DFT results

Compound & Symmetry & System & Method & Result \\
\hline
TiMoS$_{2}$Se$_{2}$ & P3m1, No. 156 & Cl substituting for Se (Cl$_{\mathrm{Se}}$) (site 1 of 4), 1 in 12 & PBE+D3(BJ) & unit-cell parameter a 3.283 Å; c 24.41 Å; mean dopant–neighbour distance over the 3 closest atoms 2.490 Å; atomic volume change ΔΩ/Ω$_{0}$ -0.377 % \\
NiAl & R-3m, No. 166 & - & DFT (PBEsol) & unit-cell parameter a 2.701 Å; c 11.58 Å \\